Within PET-OMat-S (machine-learned potential), the (001) surface of high-temperature clinoenstatite (MgSiO<sub>3</sub>) (C2/c) (9.9 Å thick) is found to have a surface energy of 1.07 J/m².

Within DFT-PBE, the (10-10) surface of RuNi (R-3m) (4.5 Å film) is found to have a surface energy of 2.49 J/m².

Within PBE+D3(BJ), the (11-20) surface of ZnCdSSe (R3m) (4.1 Å thick) is found to have a surface energy of 0.46 J/m².

The (110) surface of Pb3SSeTe (I4mm) (9.3 Å film) was studied in DFT-PBE (remark: doubtful: it includes the strain energy of another functional's geometry), where its surface energy equals 0.18 J/m².

The (11-20) surface of Ru-Ir compound RuIr (P-6m2) (8.1 Å thick) was studied in SevenNet-0 (machine-learned potential), where its surface energy equals 2.86 J/m².

Within rev-vdW-DF2, the (10-10) surface of wurtzite ZnSe (P63mc) (13.8 Å film) (remark: doubtful: it includes the strain energy of another functional's geometry) is found to have a surface energy of 0.44 J/m². Experiment gives ZnSe (F-43m) a surface energy of 0.6 J/m² ((110) face, fracture energy, fracture experiments).

Within DFT (LDA), the (11-20) surface of ZnPbSSe (P3m1) (5.9 Å thick) (remark: doubtful: the cells may differ in a second way, such as a distortion that only some of them made, so their differences needn't come from the stated change) is found to have a surface energy of 0.31 J/m².

Within PBE+D3(BJ), the (11-20) surface of CdZnO2 (P3m1) (3.4 Å film) (remark: doubtful: it includes the strain energy of another functional's geometry) is found to have a surface energy of 0.95 J/m².

Within DFT (LDA), the (001) surface of FeSi-type CoGe (6.9 Å thick) (remark: doubtful: it includes the strain energy of another functional's geometry) is found to have a surface energy of 1.72 J/m².

Within DFT-PBE, the (100) surface of Ba-Al compound BaAl<sub>4</sub> (I4/mmm) (9.1 Å thick) is found to have a surface energy of 0.78 J/m².

Within DFT (LDA), the (110) surface of Au-In-Sn compound AuInSn (C2/m) (10.7 Å thick) (remark: doubtful: it includes the strain energy of another functional's geometry) is found to have a surface energy of 0.76 J/m².

Within PBE+D3(BJ), the (101) surface of CuO (P42/mmc) (5.0 Å film) (remark: doubtful: it includes the strain energy of another functional's geometry) is found to have a surface energy of 0.84 J/m².

Within DFT-PBE, the (110) surface of NaCl-type LiI (4.3 Å thick) is found to have a surface energy of 0.10 J/m².

The (11-20) surface of B<sub>2</sub>NP (R3m) (7.3 Å thick) was studied in DFT-PBEsol (remark: doubtful: it includes the strain energy of another functional's geometry), where its surface energy equals 0.74 J/m².

The (10-10) surface of WN (tungsten nitride) (P6<sub>3</sub>mc) (10.1 Å thick) was studied in optB86b-vdW (remark: doubtful: it includes the strain energy of another functional's geometry), where its surface energy equals 1.54 J/m².

Within DFT-PBE, the (111) surface of Sr<sub>2</sub>FeH<sub>6</sub> (strontium iron hydride) (Fm-3m) (17.2 Å thick) (remark: doubtful) is found to have a surface energy of 0.48 J/m².

Within vdW-DF-cx, the (001) surface of HfTa2C3 (I4/mmm) (6.7 Å film) (remark: doubtful: it includes the strain energy of another functional's geometry) is found to have a surface energy of 2.12 J/m².

The (11-20) surface of MoGeC<sub>2</sub> (P3m1) (8.0 Å thick) was studied in DFT (r2SCAN) (remark: doubtful: it includes the strain energy of another functional's geometry), where its surface energy equals 1.98 J/m².

Within DFT (LDA), the (10-10) surface of NiZnSn2 (P-3m1) (7.3 Å film) is found to have a surface energy of 1.08 J/m².

Within PET-OMat-S (machine-learned potential), the (110) surface of Ru-Rh-Al compound RuRhAl<sub>2</sub> (P4/mmm) (6.3 Å thick) is found to have a surface energy of 2.05 J/m².

Within LDA+SOC, the (100) surface of LaBC (I4mm) (9.9 Å thick) is found to have a surface energy of 0.80 J/m².

Within DFT (LDA), the (100) surface of ferroelectric orthorhombic ZrO<sub>2</sub> (5.3 Å thick) is found to have a surface energy of 1.58 J/m². As measured, ZrO2 (monoclinic, P21/c) has a mean surface energy of 1.9 J/m² (surface enthalpy, derived from calorimetric data).

The (10-10) surface of alpha-Co (P6<sub>3</sub>/mmc) (12.8 Å thick) was studied in DFT-PBE (remark: doubtful: it includes the strain energy of another functional's geometry), where its surface energy equals 2.25 J/m². When Co (β (HCP), P63/mmc) is measured, the mean surface energy is 2.1 J/m².

Within rigid-ion Morse (force field), the (100) surface of TiO2(B) (C2/m) (11.6 Å film) (remark: doubtful: the cell's symmetry or starting geometry may have kept it from a lower structure) is found to have a surface energy of 1.05 J/m². Measurements on TiO2 (rutile, P42/mnm) find a mean surface energy of 2.2 J/m² (calorimetry).

Within vdW-DF-cx, the (100) surface of CuBiSeO (P4/nmm) (7.7 Å thick) (remark: doubtful: it includes the strain energy of another functional's geometry) is found to have a surface energy of 0.81 J/m².

Within r²SCAN+rVV10, the (11-20) surface of TaSnS<sub>2</sub> (tantalum tin sulfide) (P6<sub>3</sub>/mmc) (8.2 Å thick) (remark: doubtful: it includes the strain energy of another functional's geometry) is found to have a surface energy of 1.34 J/m².

Within optB88-vdW, the (110) surface of GaAs (gallium arsenide) (4.1 Å thick) (remark: doubtful: it includes the strain energy of another functional's geometry) is found to have a surface energy of 0.58 J/m². Experiment gives it a surface energy of 0.86 J/m² (zinc-blende, (110) face).

The (100) surface of Sc<sub>2</sub>O<sub>3</sub> (scandium oxide) (C2/m) (11.3 Å thick) was studied in rigid-ion Morse (force field), where its surface energy equals 1.70 J/m².

The (001) surface of HfP (hafnium phosphide) (Fm-3m) (10.5 Å thick) was studied in PET-OMAD-S (machine-learned potential), where its surface energy equals 0.79 J/m².

Within EAM (force field), the (001) surface of Al-Cu compound AlCu (C2/m) (13.0 Å thick) is found to have a surface energy of 1.52 J/m².

Within PET-MAD-S 1.6+D3(BJ) (machine-learned potential), the (001) surface of Na<sub>4</sub>ZnCdS<sub>4</sub> (sodium zinc cadmium sulfide) (I222) (21.8 Å thick) is found to have a surface energy of 0.47 J/m².

Within DFT-PBEsol, the (010) surface of K2BiSbTe4 (C2/m) (6.7 Å film) is found to have a surface energy of 0.43 J/m².